Calculated properties

| crystal | system | functional | remark | result |
|---|---|---|---|---|
| P at the Σ13 (431)[-111] symmetric tilt grain boundary in bcc Mo | substituting on the most open Mo site, one solute atom per 1.01 nm² | r2SCAN | this method missed its lab check | segregation energy from a substitutional site in bulk Mo (negative if bound) -0.33 eV |
| Nb at the coincidence interface of Mo(110) with N-terminated TiN(111) | one solute atom per 0.98 nm², matched at 14:13 surface cells, rotated by 0.8°, TiN strained by 0.2% and -2.7% | PBEsol | not checked against measurements; an idealized interface, with no sites tried inside the TiN | segregation energy from a substitutional site in bulk Mo (negative if bound) (most stable site) -0.62 eV |